* AlPO4 with the CAN topology at 380 K and 8 bar, pure Cl2 gas: VASP (PBE-D3) heat of adsorption 40.2 kJ/mol, barrier through the crystal 0.347 RT, log10 of the Henry constant in mmol/(g bar) 1.65
* SiGeO4 with the STF topology at 365 K and 6 bar, pure Cl2 gas: our DFT code (PBE-D4) heat of adsorption 36.8 kJ/mol, barrier through the crystal 1.95 RT
* SiO2 with the STF topology at 380 K and 1 bar, pure Cl2 gas: VASP (rev-vdW-DF2) heat of adsorption 32.4 kJ/mol, barrier through the crystal 2.30 RT
* ATS-type BPO4 at 412 K and 3 bar, Cl2 alone: our DFT code (PBE-D4) heat of adsorption 40.4 kJ/mol, barrier through the crystal 1.03 RT, log10 of the Henry constant in mmol/(g bar) 1.30